When perovskite CaTiO3 ((111) film at -2% biaxial strain, space group P21/c, pseudocubic axes a ≤ b ≤ c) is calculated with r²SCAN+rVV10 (remark: not checked against measurements), the unit-cell dimension a is 3.759 Å, the cell parameter along the b axis is 3.791 Å, the c-axis lattice constant is 3.791 Å, the V_cell/Z is 53.97 Å3, the avg. ∠M–X–M (X = anion linking MX₆ octahedra) is 153.5 deg and the max(abs(α − 90°), abs(β − 90°), abs(γ − 90°)) is 1.7 deg.

We ran LAK on r²SCAN geometries on an O atom (bonded to 2 In, 1 Ga and 1 Zn at 1.91 to 2.39 Å) in amorphous InGaZnO4 with a low mass density of 4.75 g cm⁻³ (defect-free, quenched sample 5) (remark: such values missed their lab check; a learned potential made the glass) and found that its electric quadrupole coupling constant C_Q of the O-17 nucleus is -2.77 MHz.

We ran PBEsol on r²SCAN+rVV10 geometries on sodium substituting for lead at the 180-degree domain wall on (100) in tetragonal PbTiO3 (with a and b clamped to SrTiO3, charge -1, defect at (0, 0, 0) of the non-polar parent's cell, one defect per 65 Å² of wall, wall moving held flat) (remark: not checked against measurements; uncorrected for its images' field, which can attract the wall) and found that its energy barrier for the domain wall to step through the defect in the easier direction is 0.268 eV, its barrier to the wall stepping through the defect in the less favorable direction is 0.358 eV, its Ea for domain-wall motion past the defect (overall, easy direction) is 0.420 eV and its overall activation energy for the domain wall to cross the defect, harder direction is 0.420 eV.

When the reaction Li* + F* + 2 pyridine(g) → Li vacancy + LiF(py)2(g) (py = pyridine) at a top Li atom (originally bonded to 5 F) on LiF(100) (1.18 nm² cell) is calculated with r²SCAN+rVV10 (remark: not checked against measurements), the total reaction energy per atom removed is 2.41 eV.

When the reaction Cl* + SiH3Me → H* + SiH2MeCl (SiH3Me = methylsilane) on Cl-passivated Si(100)-2×1 with each dimer atom bonded to one Cl (1.18 nm² cell, gas at 10 Pa) is calculated with transition-state theory on HSE06-D3(BJ)//r²SCAN+rVV10 (remark: r2SCAN+rVV10 missed its lab check on sticking probabilities), the activation energy for reaction out of the adsorbed state from the Arrhenius equation at 250 °C is 1.42 eV, the common logarithm of the forward reaction rate coefficient (per second, from the adsorbed state) at 250 °C is -2.8, the log10 of the reverse rate constant in s⁻¹ at 250 °C is -0.6 and the log10 of the reactive sticking probability at 250 °C is -16.1.

When cubic Al (aluminum) (Fm-3m) (under a constant hydrostatic pressure of 4 GPa, in shear on (111) along [11-2], other stresses relaxed, stress and strain counted from the hydrostatic state) is calculated with DFT (r2SCAN) (remark: past the first instability in r2SCAN), the τ_true(γ = 17.5%) is 4.70 GPa, the τ_true(γ = 21%) is 4.64 GPa and the τ_true(γ = 24.5%) is 4.09 GPa.

We ran PBE0-D3(BJ) on r²SCAN+rVV10 geometries on the reaction Si-N + HCl → Si-Cl + H-N of one molecule with one Si-N bond in amorphous Si3N4 (at one 1.8 Å bond picked as typical, with the attacked Si bonded to 4 N, and the leaving N to 3 Si at angles of 100° and 135° to the bond) (remark: the same calculation in r2SCAN+rVV10 missed its lab check on reaction energies; a learned potential made the glass; other bonds change too; the molecule splits at another bond first) and found that its energy change on reaction, starting from the free gas and the gas-free glass (negative when favoured) is 0.83 eV.

We ran DFT-PBEsol on the band of the O-H stretch of hydrogen-bonded OH bonded to Si (one mode per cell) at the reacting site before the step Hf-O-H* + SiH3(NiPr2) → Hf-O-SiH3* + HNiPr2 (earlier: HfCl4 binds at O-H and loses Cl as HCl, then H2O replaces the grafted group's Cl with OH, releasing HCl (three times)) on α-cristobalite SiO2(101) with 4.9 single silanols per nm² (1.6 nm² cell) (remark: not checked against measurements) and found that its IR band intensity per simulation cell (electric field along the surface normal) is 290 km/mol.

We ran detailed balance with unit sticking on optB88-vdW//rev-vdW-DF2 on adsorbed CH3CH2CH3 on the Ni-terminated (100) surface of δ-Ni2Si (axis convention b < a < c) (remark: the same calculation in rev-vdW-DF2 missed its lab check on binding energies) and found that its log10(k_des/s⁻¹) at 200 °C is 10.0, its log10(k_des/s⁻¹) at 300 °C is 11.0 and its log10(k_des/s⁻¹) at 400 °C is 11.7.

When dimethylbis(methylcyclopentadienyl)hafnium adsorbed on amorphous TiO2 with 4.1 OH per nm² (1.46 nm² cell) is calculated with r²SCAN+rVV10 (remark: one patch of a glass that a learned potential made), the nearest-neighbour distance from the molecule's C to surface H is 1.98 Å and the Q_Bader(adsorbate) is 0.09 e.

When a free-standing HfO2 slab (parent phase: polar orthorhombic Pca21, orientation: (111), cation layers: 5) (polar axis c, at -1.5% biaxial strain, bare) is calculated with r²SCAN+rVV10 (remark: not checked against measurements; the k-mesh can miss a band edge), the ionization energy at the positive polar face is 4.96 eV, the ionization energy (IE) at the face with negative polarization charge is 7.42 eV, the EA of the positively polarized surface is 2.12 eV, the χ (P⁻ surface) is 4.57 eV and the calculated bandgap (counting any surface states) is 2.84 eV.

We ran r²SCAN+rVV10 on a shorted capacitor of wurtzite GaN (0001) between RuAl(110) electrodes (8 cation planes thick, CsCl-type RuAl strained to fit the film, abrupt single-domain model) (remark: the same calculation in HSE06 missed its lab check; the electrode is strained by up to 7.6%; in GaN, electron barriers came out too high and hole barriers too low) and found that its electron Schottky barrier height with polarization pointing away from the interface is 0.88 eV, its electron injection barrier at the electrode to which the polarization points is 1.29 eV, its φBp at the interface where P points from the electrode into the film is 1.43 eV and its p-type Schottky barrier with polarisation pointing towards the interface is 1.03 eV.

When the reaction AlEt3 → C6H14Al* + H* (by C-H scission; AlEt3 = triethylaluminium) at a full inhibitor layer of aniline (bound by aniline → C6H6N* + ½ H2; 2.6 per nm²) on clean (110) surface of molybdenum (1.54 nm² cell) is calculated with optB88-vdW//r²SCAN+rVV10 (remark: not checked against measurements; other bonds change too), the ΔE_rxn (separated reactants → adsorbed products) is 0.22 eV.

We ran rev-vdW-DF2//r²SCAN+rVV10 on (cyclopentadienyl)tris(dimethylamido)hafnium adsorbed on a full inhibitor layer of 1-octanethiol (bound by OctSH → C8H17S* + ½ H2; 6.1 per nm²) on bare Cu(111) (1.48 nm² cell) (remark: not checked against measurements) and found that its energy change on adsorption of the intact molecule (negative if bound) is -0.46 eV.

When Zr_ad on Al/Zr-terminated L1_2-Zr3Al(111) (ideal cut) is calculated with DFT-PBEsol (remark: not checked against measurements), the E_f^eff at 300 °C (relative to stoichiometric bulk) is 1.08 eV.

We ran optB88-vdW//rev-vdW-DF2 on the reaction SiH2I* → SiHI* + H* on Si-terminated C54-TiSi2(111) (remark: not checked against measurements) and found that its ΔE_rxn (species adsorbed separately) is -0.13 eV.

When O_i in hexagonal gallium nitride (charge -2, atom: N with 4 Ga at 1.88 to 2.02 Å, 2.5 Å from the defect) is calculated with HSE06 ΔSCF on r²SCAN geometries (remark: such values missed their lab check), the N 1s binding energy shift with respect to the pristine bulk is -1.52 eV.

We ran ωB97M-V/SMD//B3LYP-D4 with no outer waters and a literature proton hydration energy on the aqueous equilibrium HCl ⇌ Cl⁻ + H⁺ (remark: this method missed its lab check; the method's mean absolute error on like measurements is 3.0 log units) and found that its ionisation constant pKa at 25 °C is -2.0 and its ΔG°_rxn(25 °C) is -11.2 kJ/mol.

When YCuAs2 (P4/nmm) (r2SCAN structure) is calculated with HSE06 + Boltzmann transport with a constant mean free path (remark: the same calculation in r2SCAN missed its lab check; the mean Hall coefficient's sign depends on the scattering that is assumed; so anisotropic that a polycrystal's value can lie far from the mean; numerically unsure, as it hardly conducts in one direction), the low-field ordinary Hall constant at 295 K for a field applied along the a direction (positive if hole-like) is -0.571 ×10⁻¹⁰ m³/C, the 295 K low-field ordinary Hall coefficient (B along c, electrons negative, holes positive) is 2.35 ×10⁻¹⁰ m³/C and the ordinary RH at 295 K (low-field limit, directional average, negative if electron-like) is 0.404 ×10⁻¹⁰ m³/C.

We ran ωB97M-V/SMD//B3LYP-D4 with no outer waters on the aqueous [ZrCl2(H2O)6]²⁺ ion (dodecahedral, singlet) and found that its partial charge on Zr from IAO population analysis is 1.60 e, its IAO atomic charge averaged over the Cl ligands is -0.46 e, its average IAO charge per water ligand is 0.22 e and its most positive IAO partial charge among the hydrogen atoms is 0.451 e.

We ran HSE06 on r²SCAN geometries on an O atom (bonded to 3 In and 1 Zn; to 2 In and 1 Zn without the defect; 3.45 Å from the defect) at an O vacancy (charge +2; the missing O was bonded to 2 In and 1 Zn; nearest metals Zn at 2.0 Å, In at 2.4 Å, In at 2.6 Å, In at 3.1 Å and Zn at 3.1 Å) in amorphous indium gallium zinc oxide with an atomic ratio of In:Ga:Zn = 4:2:3 (remark: such values missed their lab check; a learned potential made the glass) and found that its electric quadrupole coupling constant C_Q of the O-17 nucleus is -2.91 MHz.

We ran DFT (r2SCAN) on a Zn atom (bonded to 4 O; 2.94 Å from the defect) at an O vacancy holding one H (charge -1; as H on metal; the missing O was bonded to 4 Zn; nearest metals Zn at 1.5 Å, Zn at 1.7 Å, In at 2.1 Å, Zn at 2.7 Å and Zn at 3.3 Å) in amorphous indium gallium zinc oxide with an atomic ratio of In:Ga:Zn = 1:1:4 (remark: such values missed their lab check; a learned potential made the glass; it may ionize in a larger cell; metals trap two of the electrons, and in HSE06 such forms are almost never as stable as charge +1) and found that its ⁶⁷Zn NQCC (C_Q) is -14.5 MHz and its quadrupolar asymmetry is 0.68.

When an isolated neutral Ca–Sb atom pair (lowest electronic state found, spin-unrestricted) is calculated with scalar-relativistic CCSD(T) (remark: unlike r2SCAN's), the excess of α over β electrons at an interatomic distance of 0.25 Å is 3.

When a free-standing (101) slab of tetragonal (P42/nmc) ZrO2 with 6 cation layers (indexed on a 3.6 × 3.6 × 5.2 Å cell, bare) is calculated with PBEsol on r²SCAN+rVV10 geometries (remark: not checked against measurements), the specific surface energy (mean of both faces) is 1.19 J/m2, the energy above the bulk monoclinic (P21/c) polymorph is 360.6 meV per cation, the parent bulk phase energy with the monoclinic (P21/c) bulk set to zero is 78.7 meV per cation and the magnitude of the vacuum-level step across the film is 0.00 eV.

We ran B2GP-PLYP-D3(BJ)//ωB97X-D3(BJ) on the gas-phase ion-pair formation e⁻ + SO2Br → SOBr⁺ + O⁻ + e⁻ (remark: not checked against measurements) and found that its minimum energy thermochemically required for the reaction at 0 K is 11.62 eV.

When cation-substituted wurtzite AlN with 12.5 Mg and 12.5 Zr atoms per 100 cation sites and all dopants in every other cation layer perpendicular to the c axis (stress-free, Al36Mg6Zr6N48 cell) is calculated with r²SCAN+rVV10, the effective CN of Al is 3.9, the average bond distance of Al to its bonded neighbors is 1.905 Å, the effective CN of Mg is 3.9, the average bond distance of Mg to its bonded neighbors is 2.026 Å, the effective CN of Zr is 3.9 and the average bond distance of Zr to its bonded neighbors is 2.046 Å.

We ran r²SCAN ΔSCF on r²SCAN+rVV10 geometries on a surface Ti atom (bonded to 5 N, and to Cl of the adsorbate; level with the adsorbate-free surface's top heavy atom; one of 4 alike) beside intact adsorbed MoCl5 on pristine TiN (100) facet (coverage 0.86 per nm²) (remark: its lab check passed, but had no case like this; may be in another magnetic state; its calibration, in a metal, may not carry over; may include a change of magnetic state) and found that its Ti 2p3/2 binding energy (referenced to the Fermi level, calibrated to one measured line) is 454.09 eV.

We ran r²SCAN + Boltzmann transport with a constant relaxation time on orthorhombic IrCa5 (Pnma) (r2SCAN structure, axes c < a < b) (remark: this method missed its lab check on Hall coefficients for a constant mean free path) and found that its low-field ordinary Hall constant at 295 K for a field applied along the a direction (positive if hole-like) is -11.2 ×10⁻¹⁰ m³/C, its ordinary RH (B ∥ b, B → 0, 295 K) is -4.35 ×10⁻¹⁰ m³/C, its 295 K low-field ordinary Hall coefficient (B along c, electrons negative, holes positive) is -7.24 ×10⁻¹⁰ m³/C and its ordinary RH at 295 K (low-field limit, directional average, negative if electron-like) is -7.60 ×10⁻¹⁰ m³/C.

We ran detailed balance with unit sticking on rev-vdW-DF2 on the Zn(C2H5)(CF3COCHCOCF3) adsorbate on the (111) facet of Ir (hfac: hexafluoroacetylacetonate) (remark: this method missed its lab check on binding energies; some starts fell apart, so it may be short-lived) and found that its log10(k_des/s⁻¹) at 200 °C is -6.8, its log10(k_des/s⁻¹) at 300 °C is -2.0 and its log10(k_des/s⁻¹) at 400 °C is 1.3.

When an O atom (bonded to C, and to Si of the surface) of intact adsorbed acetic acid on bare Si0.5Ge0.5(100), with buckled dimers (p(2×2)) (coverage 0.82 per nm²) is calculated with PBEsol ΔSCF on r²SCAN+rVV10 geometries (remark: not checked against measurements; one random arrangement of the alloy; less sure, as electrons probably drifted into a level that the hole pulls down), the ΔEB(O 1s) relative to C-bonded O in AcOH gas is 0.37 eV.

We ran scalar-relativistic r²SCAN on an isolated neutral Mo–Lu atom pair (lowest electronic state found, spin-unrestricted) and found that its S² expectation value at an internuclear distance of 0.35 Å is 8.76, its S² expectation value at an internuclear distance of 0.4 Å is 0.76, its S² expectation value at an internuclear distance of 0.45 Å is 0.75, its S² expectation value at an internuclear distance of 0.5 Å is 0.76, its S² expectation value at an internuclear distance of 0.6 Å is 0.76 and its S² expectation value at an internuclear distance of 0.7 Å is 0.75.

We ran harmonic transition-state theory on optB88-vdW//rev-vdW-DF2 on the decomposition CH2CCHCCH2* → CH2CCHCCH* + H* over Si-terminated PtSi(011), indexed with b < a < c (remark: the same calculation in rev-vdW-DF2 missed its lab check on barriers) and found that its log₁₀ of the forward rate constant kf (s⁻¹) at 200 °C is -1.8, its log₁₀ of the forward rate constant kf (s⁻¹) at 300 °C is 0.7, its log₁₀ of the forward rate constant kf (s⁻¹) at 400 °C is 2.4 and its base-10 logarithm of the per-site reverse rate constant in s⁻¹ at 300 °C and unit coverages is -2.0.